compound; symmetry; case; method; remark; result; measured
Ba4CoS5; P21/c; -; r2SCAN; -; "theoretical density 4.29 g/cc; signed distance to the hull of all other phases (positive above) 11 meV/atom; E_coh 4.80 eV atom⁻¹"; -
Na4NbO5; P-1; -; r2SCAN; the magnetic order is undecided; "largest local moment 0.57 Bohr magnetons; magnetization 0.09 T; energy gain of the FM state over the most stable alternative spin configuration 0.0 meV per magnetic atom"; -
SrO2 (strontium dioxide); C2/c; -; r2SCAN; -; "theoretical density 4.53 g/cc; signed distance to the hull of all other phases (positive above) -104 meV/atom; E_coh 4.59 eV atom⁻¹"; SrO2 (tetragonal, I4/mmm): density 4.78 g/cm³ (298 K)
Tl4SnTe3; I4/mcm; start: HSE06; G₀W₀@HSE06 with spin-orbit coupling; -; "energy margin of the class assignment at the G0W0 level 0.58 eV; E_inv (G0W0, negative for inverted bands) 0.58 eV"; -
Zn2CoF6; C2; -; r²SCAN+U; -; "largest local moment 2.63 Bohr magnetons; magnetization 0.00 T; energy gain of the FM state over the most stable alternative spin configuration -17 meV per magnetic atom"; -
AuSn2SiAs3; Pc; -; r²SCAN+rVV10; -; "theoretical density 7.05 g/cc; signed distance to the hull of all other phases (positive above) 43 meV/atom; E_coh 3.61 eV atom⁻¹; density of states at the Fermi level 0.24 per eV per atom"; -
GaSn2Sb; I-42d; -; r²SCAN+rVV10; -; heat of formation -0.02 eV atom⁻¹; -
cubic Laves phase YNi2; -; -; r2SCAN; -; "shear elastic modulus 51 GPa; tensile modulus 135 GPa"; -
CaZnSnN2; P4/nmm; -; r2SCAN; -; "theoretical density 4.64 g/cc; signed distance to the hull of all other phases (positive above) 246 meV/atom; E_coh 3.55 eV atom⁻¹; density of states at the Fermi level 0.41 per eV per atom"; -
MnAl3Ge; Cm; -; r2SCAN; -; heat of formation -0.03 eV atom⁻¹; -
YTiF6; P-1; -; r²SCAN+U; -; heat of formation -4.04 eV atom⁻¹; -
BiSnF5; C2/m; -; r²SCAN+rVV10; -; magnetization M 0.00 μB per atom; -
KGaSe2; I-4m2; -; r²SCAN+rVV10; -; "shear elastic modulus 22 GPa; tensile modulus 55 GPa"; -
Ga2Ge; P2/m; -; r2SCAN; -; "theoretical density 5.65 g/cc; signed distance to the hull of all other phases (positive above) 72 meV/atom; E_coh 3.11 eV atom⁻¹; density of states at the Fermi level 0.12 per eV per atom"; -
FeB3; C2/m; -; r2SCAN; the magnetic order is undecided; "largest local moment 2.16 Bohr magnetons; magnetization 0.00 T; unsigned degree of spin polarisation at E_F 0.00 %"; -
FeIn2Ga2O6N; P63mc; -; r²SCAN+U; -; heat of formation -1.68 eV atom⁻¹; -
ScGaO3; P63/mmc; non-spin-polarized; r2SCAN; -; heat of formation -2.96 eV atom⁻¹; -
BPF6; P1; -; r²SCAN+rVV10; -; mean atomic volume 14.0 Å³ per atom; -
MoSi; P4/nmm; (103) surface; r2SCAN; -; workfunction 4.46 eV; -
Zn3Be2O5; Pmmm; -; r2SCAN; -; heat of formation -1.97 eV atom⁻¹; -
ordered MgSe0.75S0.25; R3m; -; r²SCAN+rVV10; -; magnetization M 0.00 μB per atom; -
Y6Sc3C2N6; P-31m; pair: Sc Y; a learned potential, in random cells that it relaxed and DFT didn't; -; MLIP ordering energy (MLIP-relaxed cells, no DFT relaxation) -18 meV/atom; -
Cu(C10H10N4)(NO3)2; P-1; -; derived from the RPA on the spins' coupling (on r²SCAN+U's orbitals); too small to rank the orders; RPA stabilization energy of the lowest antiferro- or ferrimagnetic order over FM 0.0 meV per magnetic atom; -
NaGaS2; I-42d; (110) slab; r2SCAN; -; E_vac − E_VBM 6.02 eV; -